Computed values

DFT-PBEsol gives the point defect O_N (site 2 of 2) in beta-Si3N4 [P63/m, hexagonal] (dopant: O, 4.17%) (remark: doubtful) a total magnetic moment per cell of 0.407 μ_B and a maximum local spin moment of 0.011 μ_B. BLYP gives the point defect Mg_Si (q = 0) in MgSiO3 [C2/m, monoclinic] (simulation box of 30 atoms) a total magnetic moment per cell of 2 μ_B and a maximum local spin moment of 0.481 μ_B. WC predicts that a vanadium substitutional on Ti in ordered Zr0.5Ti0.5O2 [P21, monoclinic] (1 out of 4) has a total magnetic moment per cell of 1 μ_B and a maximum local spin moment of 0.954 μ_B. DFT-r2SCAN predicts that the point defect Zn_Al in lanthanum aluminum oxide (LaAlO3) [Imma, orthorhombic] (1 out of 8) has a total magnetic moment per cell of 1 μ_B and a maximum local spin moment of 0.127 μ_B. DFT (LDA) gives the point defect As_S in HfSnSSe3 [P3m1, trigonal] (1 out of 4) (remark: doubtful: the moment doesn't fit the electron count, so bands are partly filled on this k-mesh) a total magnetic moment per cell of 0.864 μ_B and a maximum local spin moment of 0.096 μ_B. mBJ gives a neutral Sc vacancy in ScInN2 [P4/nmm] (32-atom cell) (remark: doubtful) a total magnetic moment per cell of 3 μ_B and a maximum local spin moment of 0.392 μ_B. DFT-PBE predicts that the point defect Ta_W (next to 3 S and 3 Se) in ordered WS1.5Se0.5 [P3m1, trigonal] (1 out of 8) (remark: doubtful) has a total magnetic moment per cell of 0.000 μ_B and a maximum local spin moment of 0.000 μ_B. DFT-r2SCAN gives N substituting for O (site 3 of 3) in Ta2O5 [Cmmm] (1 in 20) a total magnetic moment per cell of 1 μ_B and a maximum local spin moment of 0.588 μ_B. vdW-DF2 predicts that the point defect Cl_S (site 2 of 7) in ordered WS1.75Te0.25 [P3m1, trigonal] (1 out of 21) (remark: doubtful) has a total magnetic moment per cell of 0.363 μ_B and a maximum local spin moment of 0.068 μ_B. DFT-PBEsol gives the point defect As_S (site 1 of 3) in Cd4ZnS3Se2 [Cm, monoclinic] (1 out of 9) (remark: doubtful: the moment doesn't fit the electron count, so bands are partly filled on this k-mesh) a total magnetic moment per cell of 0.536 μ_B and a maximum local spin moment of 0.089 μ_B. DFT-PBE predicts that a neutral H interstitial in Si2CN4 [Aea2] (28-atom cell) has a total magnetic moment per cell of 1 μ_B and a maximum local spin moment of 0.288 μ_B. PBE+D3 predicts that a neutral Ga vacancy (site 2 of 3) in InGaP2 [P3m1] (36-atom cell) (remark: doubtful: the moment doesn't fit the electron count, so bands are partly filled on this k-mesh) has a total magnetic moment per cell of 1.222 μ_B and a maximum local spin moment of 0.155 μ_B. DFT-PBE predicts that the point defect V_In (q = 0) in In4PN3 [P-43m, cubic] (simulation box of 32 atoms) has a total magnetic moment per cell of 2.927 μ_B and a maximum local spin moment of 0.499 μ_B. DFT-r2SCAN gives the point defect C_N (site 2 of 6) in yttrium scandium indium nitride (YScInN3) [Cm, monoclinic] (1 out of 12) a total magnetic moment per cell of 1.001 μ_B and a maximum local spin moment of 0.270 μ_B. LAK predicts that the point defect Cd_Sc (site 1 of 2) in scandium indium aluminum nitride (Sc2InAlN4) [I-4m2, tetragonal] (1 out of 8) (remark: doubtful) has a total magnetic moment per cell of 0.477 μ_B and a maximum local spin moment of 0.077 μ_B. DFT-PBE gives Nb substituting for Hf in HfO2 [P42/nmc] (1 in 8) a total magnetic moment per cell of 0.999 μ_B and a maximum local spin moment of 0.747 μ_B.